{"compound": "monoclinic CaMg5Se6", "space_group": "C2/m", "system": "at 8 GPa", "method": "DFT-r2SCAN", "average volume per atom [Å³ per atom]": 19}